First-principles data

Mo in fcc Cu at the Σ = 11 symmetric tilt boundary, GB plane (113), rotation axis [1-10], solute coverage of one atom per 0.85 nm²; RPBE (remark: only its sign in r2SCAN was checked against measurements); Rice-Wang change in the work of separation per solute atom (negative if embrittling) (solute left where the cleavage finds it): 0.93 eV
the gas-phase dissociation RuOCl2 → RuCl2 + O; B2GP-PLYP-D3(BJ)//ωB97X-D3(BJ) (remark: not checked against measurements; a ground state's spin is unsure); bond dissociation energy at 0 K: 4.70 eV
amorphous multicomponent oxide with In, Ga and Zn cations in a mole ratio of 1:2:1, Zn atom (bonded to 4 O at 1.97 to 2.04 Å), defect-free, melt-quenched sample 2; HSE06 on r²SCAN geometries (remark: such values missed their lab check; a learned potential made the glass); quadrupole coupling C_Q of ⁶⁷Zn: 19.8 MHz
CO₃²⁻ binding to [In(H₂O)₆]³⁺ in water to give [In(HCO₃)(OH)(H₂O)₄]⁺ with release of H₂O, ligand, in any protonation state: carbonate; ωB97M-V/SMD//B3LYP-D4 with no outer waters (remark: this method missed its lab check; the method's mean absolute error on like measurements is 8.1 log units); log10 of the binding constant at 25 °C: 27.3; standard Gibbs energy of reaction at 25 °C: -155.9 kJ/mol
reaction Ir(C2H4)2(acac)(g) + 3/2 HCHO(g) → Ir(s) + 7/2 C2H4(g) + 7/2 CO(g) + 2 H2(g), acac: acetylacetonate; CCSD(T) with measured sublimation enthalpies; reaction enthalpy at 298 K: 2.13 eV
F on O's site in amorphous In-Ga-Zn oxide (In:Ga:Zn = 5:1:6), at an O site originally bonded to Zn at 2.02 Å, In at 2.14 Å, Zn at 2.24 Å, In at 2.36 Å, Fermi level at the conduction band minimum, against ½F2 and ½O2; HISS (remark: a learned potential made the glass; not checked against measurements; one site in one model); formation energy (charge +1): -1.29 eV
GaAs (F-43m) with S on 3.12% of the As sites (6.9×10²⁰ cm⁻³), periodic array of neutral dopants, at the undoped r2SCAN lattice, no spin-orbit coupling; r2SCAN meta-GGA (remark: not checked against measurements); energy of the conduction valley at L relative to the band edge (undoped host): 0.409 eV; change on doping in the energy of the conduction valley at L relative to the band edge: 0.096 eV
BH on Mo(110) with 10.7 preadsorbed F atoms per nm², 1.12 nm² of surface per periodic cell; rev-vdW-DF2 (remark: the layer rearranges into a higher form than its reference, and a lower one may exist; the layer has a lower arrangement that the search missed); shortest bond from adsorbate B to surface Mo: 2.17 Å; B-H bond length within the adsorbate: 1.21 Å
anatase TiO2 with 4 interstitial H and 1 Ti vacancy in 16 formula units, minimum-energy configuration among those examined, no residual stress, sp. gr. P-4, anatase parent-cell axes (a ≤ b), monodomain at constant strain and 0 K; DFT (PBEsol) (remark: the same calculation in r2SCAN+rVV10 missed its lab check); mean static permittivity: 52.3; static permittivity along a: 65.6; static permittivity along b: 65.6; static permittivity along c: 25.8
bare m-HfO₂(001) surface, surface Hf atom (bonded to 4 O, and to F of the adsorbate; 0.8 Å below the adsorbate-free surface's top heavy atom) beside reacted HF (split into F (on Hf) and H (on O)), coverage 0.95 × 10¹⁴ cm⁻²; r²SCAN ΔSCF on r²SCAN+rVV10 geometries (remark: its lab check passed, but had no case like this; the surface is metastable, as it has a lower form; its calibration, in a metal, may not carry over; other products may be lower; less sure for a transition metal in a compound); core-level Hf 4f7/2 binding energy (from the vacuum level of the adsorbate-free surface, calibrated to one measured line): 22.11 eV
amorphous Ta₂O₅ with 4.7×10¹⁴ OH/cm², reaction [C4H9S]* + Ru(EtCp)2 → EtCp* + [C4H9S]Ru(EtCp) (Ru(EtCp)2 = bis(ethylcyclopentadienyl)ruthenium) at a full inhibitor layer of butanethiol (bound by BuSH + OH* → C4H9S* + H2O; 3.1 per nm²), cell footprint 1.27 nm², gas pressure set to 10 Pa; transition-state theory on rev-vdW-DF2//r²SCAN+rVV10 (remark: not checked against measurements; from a constrained structure, not a true saddle; one patch of a glass that a learned potential made; the separated products may be too high; the slab has a lower form; with estimated vibrations); log10 of the net rate per site in s⁻¹, ignoring competing reactions (150 °C): -29.8; log10 of the net rate per site in s⁻¹, ignoring competing reactions (250 °C): -24.5; log10 of the net rate per site in s⁻¹, ignoring competing reactions (350 °C): -20.9
hydroxylated cubic bixbyite In₂O₃(111) at a bridging OH coverage of 3.4 per nm², band of the Hf-O stretch of OH bonded to Hf and In (mixed with the In-O stretch of OH bonded to Hf and In; skeletal bend at In bonded to six O; one mode per cell) at the reacting site after the step O-H* + HfCl4 → O-HfCl3* + HCl, cell covering 1.8 square nanometres; r²SCAN+rVV10 (remark: such values missed their lab check in r2SCAN+rVV10; the product may have lower forms); harmonic wavenumber: 426 cm-1; harmonic wavenumber with D in place of H: 402 cm-1
w-AlN(0001) capacitor (W(110) electrodes, shorted, V = 0), film: 6 cation layers, single domain, electrodes: BCC W strained to film, interfaces: abrupt; r²SCAN+rVV10 (remark: not checked against measurements); mean out-of-plane polar cation-anion offset in the bulk: 0.59 Å
gaseous bis(acetylacetonato)palladium (Pd(acac)2), Pd atom (bonded to 4 O), isolated, in vacuum; r²SCAN+rVV10; bond length Pd-O: 1.98 Å
the gas-phase dissociative ionization e⁻ + CClI2 → CI2⁺ + Cl + 2 e⁻; r²SCAN-D4//ωB97X-D3(BJ) (remark: not checked against measurements); thermochemical threshold energy at 0 K: 11.16 eV
wurtzite AlN with Zn on 2.08% of the cation sites and O on 2.08% of the anion sites, fully relaxed, one Al₄₇ZnN₄₇O SQS, lowest unconstrained polarization switching pathway found for 48 f.u.; r²SCAN+rVV10 (remark: not checked against measurements); switching barrier: 91.9 meV per formula unit
Sn–Pb pair (neutral atoms, isolated), head-on approach along the lowest potential curve found, at the stated c.m. energy; scalar-relativistic CCSD(T) (remark: not checked against measurements); distance of closest approach (at 300 eV): 1.040 Å
Ti-doped polar orthorhombic HfO₂ (Pca2₁) with Ti on 9.38% of cation sites, fully relaxed, one Hf₂₉Ti₃O₆₄ SQS, lowest unconstrained polarization switching pathway found for 32 f.u.; r²SCAN+rVV10 (remark: not checked against measurements; the saddle is unconfirmed); switching barrier: 53.8 meV per formula unit
AlB2-type NbB2 [P6/mmm], r2SCAN structure; LAK; ballistic conductance per area (across the (0001) plane): 1.27 ×10¹⁵ S/m²; ballistic conductance per area (across the (10-10) plane): 1.25 ×10¹⁵ S/m²; ballistic conductance per area (across the (11-20) plane): 1.26 ×10¹⁵ S/m²; ballistic conductance per area (across the (10-11) plane): 1.25 ×10¹⁵ S/m²
α-cristobalite SiO₂(101) surface with 4.9 single silanol groups per nm², C atom (in C4H12NO3Si; bonded to 2 H, O and N) of the adsorbed product of the step O-SiMe2(NMe2)* + O3 → O-SiMe2(NMeCH2-OOOH)* (earlier: SiMe2(NMe2)2 binds at O-H and loses NMe2 as HNMe2), coverage 0.61 × 10¹⁴ cm⁻²; HSE06 ΔSCF on r²SCAN+rVV10 geometries (remark: its lab check passed, but had no case like this; the product may have lower forms); core-level C 1s binding energy (from the vacuum level of the adsorbate-free surface, calibrated to one measured line): 293.44 eV
bare TiN(100), intact adsorbed AlCl3, coverage 0.86 per nm²; r²SCAN on r²SCAN+rVV10 geometries; work function with the adsorbate: 3.55 eV
gaseous NiCl2(SMe2)⁻, anion of: dichloro(dimethyl sulfide)nickel; ωB97M-V//ωB97X-D3(BJ); ground-state spin multiplicity: 2
TiAl3-type TaGa₃; RPBE + Boltzmann transport with electron-phonon scattering (remark: the same calculation in r2SCAN missed its lab check on Hall coefficients for a constant mean free path); ordinary weak-field Hall coefficient at 295 K (negative if electron-like) (field along a): -18.0 ×10⁻¹⁰ m³/C; ordinary weak-field Hall coefficient at 295 K (negative if electron-like) (field along c): 36.0 ×10⁻¹⁰ m³/C; ordinary weak-field Hall coefficient at 295 K (negative if electron-like) (averaged over directions): 0.009 ×10⁻¹⁰ m³/C
SiI2 adsorbed on Si-terminated Mo5Si3(110); rev-vdW-DF2; zero-point energy change on adsorption: 0.04 eV; net Bader charge on the adsorbate: -0.28 e; work function change on adsorption (one adsorbate per 1.01 nm²): 0.41 eV; highest harmonic wavenumber of the adsorbate: 391 cm-1